Formula	System	Theory	Remark	Result
a Si dangling bond (backed by two Si and one O) near the interface of HfO2/SiO2 on Si(001)	0.6 Å into the Si from interface 1, the upper (001) face of Si against SiO2, total charge +1, reaction: Si-H → bare Si + H in a nearby bond	r2SCAN	one path at one site in one model; the products have a lower arrangement; the same calculation in HSE06 missed its lab check	reverse reaction barrier 0.55 eV
Si(100)-(2×1), with one Br on each dimer atom	etch step (*Si)2SiBr2 + Br(g) → (*Si)SiBr3 + *Si• (Br• breaking the Si-Si back bond; once the site has reacted with 1 Br2), 1.18 nm² cell	HSE06-D3(BJ)//r²SCAN+rVV10	this method missed its lab check on barriers; includes the strain of a crowded layer; its electronic state is in doubt; one ligand starts as a bridge to another atom; other bonds change too; semilocal DFT tends to lower or remove radicals' barriers	activation energy of the reverse reaction 1.66 eV
(101) surface of α-cristobalite SiO2 with a single-silanol density of 4.9 nm⁻²	etch step (*NH)SiF3 + HCl(g) → *NH2 + SiClF3(g) (HCl breaking the last Si-N back bond), periodic slab with a lateral area of 1.63 nm²	HSE06-D3(BJ)//r²SCAN+rVV10	r2SCAN+rVV10 missed its lab check on barriers; a higher saddle may lie on the way; the reference surface relaxed to a lower form; the saddle covers only a later part of the step; the saddle covers only part of the step	backward barrier from the surface-bound products 0.12 eV
Ge(111) with one F on each top Ge atom	etch step (*Ge)2GeF2 + Cl2(g) → (*Ge)GeClF2 + *GeCl (Cl2 breaking the Ge-Ge back bond; once the site has reacted with 1 F2), lateral cell area of 1.25 nm²	HSE06-D3(BJ)//r²SCAN+rVV10	r2SCAN+rVV10 missed its lab check on barriers; a lower path may exist; an adsorbed atom starts beneath the surface; other bonds change too	activation energy of the reverse reaction 2.22 eV
GaN(0001) with NH2 (θ = 0.75) and NH3 (θ = 0.25) coadsorbed on separate surface Ga atoms	etch step *Ga + *NH2 + HI(g) → *Ga-I + NH3(g) (HI turning NH2 into NH3), lateral cell area of 1.05 nm²	HSE06-D3(BJ)//r²SCAN+rVV10	not checked against measurements; a higher saddle may lie on the way; the polar slab has an unscreened field; the saddle covers only a later part of the step; the saddle covers only part of the step; the saddle may be that of another motion	backward barrier from the adsorbed product state 0.89 eV
β-Si3N4(0001) with 6.0 NH2 and 6.0 NH per nm²	etch step (*N)2(*NH)Si(NH2) + HF(g) → (*N)(*NH)SiF(NH2) + *NH (HF breaking the Si-N back bond (to *N)), 1.50 nm² cell	ωB97M-V//r²SCAN+rVV10	r2SCAN+rVV10 missed its lab check on barriers; a higher saddle may lie on the way	activation energy of the reverse reaction 1.17 eV
hydroxylated β-Ga2O3(010) surface (5.8 terminal OH nm⁻², 5.8 bridging OH nm⁻²)	reaction O-In(NMe2)2* + H2O → O-In(NMe2)(OH)* + HNMe2 (co-reactant's ligand exchange; following O-H* + In(NMe2)3 → O-In(NMe2)2* + HNMe2; the grafted In is bonded to one O and two OH of the surface), 1.37 nm² slab cell	ωB97M-V//r²SCAN+rVV10	r2SCAN+rVV10 missed its lab check on barriers; a barrierless path may exist; a higher saddle may lie on the way; the saddle covers only a later part of the step; the saddle covers only part of the step	backward barrier from the adsorbed products 0.00 eV
threefold-coordinated Si atom with one dangling bond and three O neighbours, near the interface between SiO2 and Si0.75Ge0.25(001) strained to the Si lattice	3.6 Å into the amorphous SiO2 from interface 2, total charge 0, reaction: Si-H + NH3 → Si-NH2 + H2	HISS	one path at one site in one model; an end point may not be fully relaxed; the products have a lower arrangement; not checked against measurements	reverse reaction barrier 1.83 eV
hydroxylated α-Al2O3 substrate, (0001) face, bridging OH site density 15.3 nm⁻²	reaction O-H* + MnCp2 → O-Mn(C5H5)* + CpH (first ligand exchange), 1.37 nm² slab cell	r²SCAN+rVV10	this method missed its lab check on barriers; a higher saddle may lie on the way; a spin crossing wasn't calculated; the saddle covers only a later part of the step; the saddle covers only part of the step	backward barrier from the adsorbed products 0.11 eV
(100) ScF3 at the fivefold site	ligand transfer F* + Sn(acac)2 → acac* + SnF(acac), which hands acac to a top Sc atom (originally bonded to 5 F), lateral cell area of 1.62 nm²	ωB97M-V//r²SCAN+rVV10	r2SCAN+rVV10 missed its lab check on barriers; a higher saddle may lie on the way; a lower path may exist; the saddle covers only a later part of the step; the saddle covers only part of the step	backward barrier from the adsorbed product state 0.36 eV
amorphous Si2N2O with NH2, OH and NH surface densities of 1.7, 3.4 and 3.4 nm⁻², respectively	etch step (*NH)2(*O)Si(OH) + HF(g) + NH3(g) → (*NH)2(*O)SiF + H2O(g) + NH3(g) (HF replacing OH, with NH3 as the proton's relay), 1.18 nm² slab cell, reaction at the Si with starting bonds of 1.62 and 1.66 Å to O and 1.70 and 1.73 Å to N, of which the 1.62 Å one is cleaved	rev-vdW-DF2//r²SCAN+rVV10	r2SCAN+rVV10 missed its lab check on barriers; a higher saddle may lie on the way; its edge-sharing tetrahedra may be unusually reactive; one patch of a glass that a learned potential made; one site of one small amorphous model; the saddle covers only a later part of the step; the saddle covers only part of the step; the surface is metastable, as it has a lower form	backward barrier from the surface-bound products 0.62 eV
wurtzite-type ZnO(10-10), clean surface	ligand transfer O* + TiF4 → O-TiF3* + F*, which hands F to a top Zn atom (originally bonded to 3 O), lateral cell area of 1.34 nm²	r²SCAN+rVV10	not checked against measurements; a higher saddle may lie on the way; includes a rearrangement of the surface; the ligand ends on another atom; the saddle may be that of another motion	activation energy of the reverse reaction 0.85 eV
Al2O3/Si(001) interface with a nearby oxygen vacancy	0.5 Å into the amorphous Al2O3 from interface 2, the lower (001) face of Si against Al2O3, total charge +1, reaction: H in the O vacancy → the vacancy + H on a nearby anion	HISS	one path at one site in one model; the products have a lower arrangement; not checked against measurements	reverse reaction barrier 1.88 eV; reaction energy -0.17 eV
fluorine-passivated Si0.5Ge0.5(100)-2×1 surface with a single F bonded to every dimer atom	etch step (*Si)GeF3 + *Ge-F → *Si + *Ge + GeF4(g) (GeF4 leaving, with a neighbour's F; once the site has reacted with 2 F2), at the Ge that starts bonded to F at 1.70, F at 1.76, F at 1.76, F at 2.27 and Si at 2.37 Å, whose 2.37 Å bond breaks, 1.22 nm² cell	HSE06-D3(BJ)//r²SCAN+rVV10	r2SCAN+rVV10 missed its lab check on barriers; a higher saddle may lie on the way; may include the relief of strain in an etched pit; one random arrangement of the alloy; the saddle covers only a later part of the step; the saddle covers only part of the step	backward barrier from the surface-bound products 0.57 eV
normal Si-Si bond near the SiO2/Si0.25Ge0.75(001) interface (relaxed Si0.25Ge0.75)	0.7 Å into the Si0.25Ge0.75 from interface 2, total charge 0, reaction: Si-Si + NH3 → Si-NH2 + H-Si	RPBE	one path at one site in one model; an end point may not be fully relaxed; not checked against measurements	reverse reaction barrier 1.99 eV
GeO2/Ge(001) interface with a nearby oxygen vacancy	5.1 Å into the amorphous GeO2 from interface 2, total charge 0, reaction: Ge-Ge + a free H atom → Ge• + H-Ge, or a bridge of H	HSE06	one path at one site in one model; not checked against measurements	reverse reaction barrier 2.28 eV
unsaturated bond on a Si atom bonded to three O atoms, close to the interface of SiO2 on Si(110)	4.3 Å into the amorphous SiO2 from interface 2, total charge 0, reaction: Si-H + HCl → Si-Cl + H2	RPBE	one path at one site in one model; not checked against measurements	reverse reaction barrier 2.49 eV
Si4O5N2/Si(001)	Si dangling bond (backed by three Si, a model of the Pb1 centre) near the interface, 1.0 Å into the Si from interface 2, total charge +1, reaction: Si-H → H in one of that atom's back bonds	HISS	one path at one site in one model; the bonds that change differ from those named; the same calculation in HSE06 missed its lab check	reverse reaction barrier 0.51 eV
rutile-structured GeO2 (110) surface without adsorbates	etch step *GeBr2 + HBr(g) → *GeBr2-Br + H (on 1 O) (HBr splitting its H-Br bond; once the site has reacted with 2 HBr), periodic slab with a lateral area of 1.07 nm²	RPBE//r²SCAN+rVV10	not checked against measurements; other bonds change too; sensitive to the slab's thickness; the product isn't quite the equation's	reverse barrier height 0.21 eV
SiO2 on Si0.5Ge0.5(001) strained to the silicon lattice	Si dangling bond (backed by two Si and one Ge, a model of the Pb1 centre) near the interface, 1.0 Å into the Si0.5Ge0.5 from interface 1, total charge -1, reaction: Si-H + H in a bond of the channel → bare Si + H2	HSE06	one path at one site in one model; the bonds that change differ from those named; the products have a lower arrangement; this method missed its lab check	reverse reaction barrier 1.08 eV; reaction energy 0.17 eV
otherwise H-covered InN(0001)	reaction C2H5* + H* → C2H6(g) (recombinative desorption) at two neighbouring top atoms (In-C2H5 and In-H), H on three top atoms in four, 1.30 nm² cell	RPBE//r²SCAN+rVV10	r2SCAN+rVV10 missed its lab check on barriers; its electronic state is in doubt	backward barrier from the adsorbed products 1.73 eV